First-principles data

## ordered Hf0.5Zr0.5O2 (Pc), Al_Hf–Y_Hf, polar orthorhombic phase, Hf and Zr in alternate (001) planes, charge -1, spin 1/2, about C1 symmetry, nucleus: O with 1 Al at 1.90 Å, 1 Zr at 2.33 Å and 1 Y at 2.56 Å, with the most spin
r2SCAN on HSE06 geometries results
remark: this charge is never the stable one
quadrupole coupling eQVzz/h of ¹⁷O: -10.5 MHz
net spin on the atom (in its Voronoi cell): 0.664 electrons

## theta-Al2O3 (C2/m), N on O's site next to N on O's site, charge +1, spin 1/2, on the O site with 3 Al at a mean 1.79 Å and the O site with 3 Al at a mean 1.79 Å, about C2h symmetry, nucleus: O with 3 Al at 1.73 to 1.91 Å, 3.22 Å from the atom with the most spin, mean of 4 alike
r2SCAN on HSE06 geometries results
remark: this charge is never the stable one
quadrupole coupling eQVzz/h of ¹⁷O: 3.06 MHz
net spin on the atom (in its Voronoi cell): 0.003 electrons

## hafnon (hafnium silicate), Si_Hf–Ti_Hf, charge +1, spin 1/2, about C1 symmetry, nucleus: O with 1 Si at 1.64 Å and 2 Hf at 2.14 to 2.24 Å, 2.54 Å from the atom with the most spin
PBEsol on HSE06 geometries results
remark: the sign means little, as η is near 1
quadrupole coupling eQVzz/h of ¹⁷O: -1.90 MHz

## monoclinic hafnium oxide, point defect Ir_i, charge +2, spin 1/2, about Ci symmetry, nucleus: O with 4 Hf at 2.19 to 2.28 Å, 2.64 Å from the atom with the most spin, mean of 2 alike
DD-PBE0 on HSE06 geometries results
remark: the sign means little, as η is near 1
quadrupole coupling eQVzz/h of ¹⁷O: -1.70 MHz